Calculated properties

SOGGA run on ordered Hf₀.₅Ti₀.₅NiSi (Pmn2₁), neutral Ni vacancy (V_Ni) (12-fold site), 24-atom cell, from the pure elements (remark: doubtful: it includes the strain energy of another functional's geometry) finished: formation enthalpy = 2.69 eV
r²SCAN+D3(BJ) run on Hf₂Mo₃Si (P6₃/mmc), neutral Mo vacancy (V_Mo), 36-atom cell, from the pure elements finished: formation enthalpy = 2.97 eV
PET-OMat-S+D3(BJ) (machine-learned potential) run on ordered MoSSe₀.₅Te₀.₅ (P6̄m2), neutral Se vacancy (V_Se), 36-atom cell, from the pure elements finished: formation enthalpy = 3.15 eV
r²SCAN run on Y₈GeAs₄S₃ (R3̄m), neutral As vacancy (V_As) (site 1 of 2), 32-atom cell, from the pure elements finished: formation enthalpy = 4.15 eV
SG4 run on SrPt₃Ga₂ (P6/mmm), neutral H interstitial (Hᵢ), 36-atom cell, from the pure elements (remark: doubtful: it includes the strain energy of another functional's geometry) finished: formation enthalpy = 0.17 eV
r²SCAN+SOC run on Ti7Nb3Ga3Sb3 (P-62m), neutral Sb vacancy, 32-atom cell, from the pure elements (remark: doubtful: it includes the strain energy of another functional's geometry) finished: formation enthalpy = 3.62 eV
MACE-MPA-0+D3(BJ) (machine-learned potential) run on ordered Hf₀.₇₅Zr₀.₂₅S₁.₇₅Se₀.₂₅ (Pm), neutral S vacancy (V_S) (site 1 of 7), 24-atom cell, from the pure elements finished: formation enthalpy = 3.80 eV
HSE06 run on Sr₂Pt₃AuAs₄ (P4̄m2), neutral Sr-on-Au antisite (Sr_Au), 40-atom cell, from the pure elements (remark: doubtful: it includes the strain energy of another functional's geometry) finished: formation enthalpy = -0.33 eV
AM05 run on La3Zn2Sn2 (Immm), neutral La vacancy (7-fold site), 35-atom cell, from the pure elements (remark: doubtful: it includes the strain energy of another functional's geometry) finished: formation enthalpy = 3.18 eV
r²SCAN+D3(BJ)-ATM run on ZrTiSn2Se8 (P3m1), neutral Sn vacancy (site 2 of 2), 48-atom cell, from the pure elements finished: formation enthalpy = 4.78 eV
rev-vdW-DF2 run on TiTaIr₂Co₄ (Pmm2), neutral Co vacancy (V_Co) (site 1 of 4), 32-atom cell, from the pure elements (remark: doubtful: it includes the strain energy of another functional's geometry) finished: formation enthalpy = 2.37 eV
PBEsol run on Cs₂PtH₄ (P4₂/mnm), neutral Pt interstitial (Ptᵢ), 28-atom cell, from the pure elements finished: formation enthalpy = 1.39 eV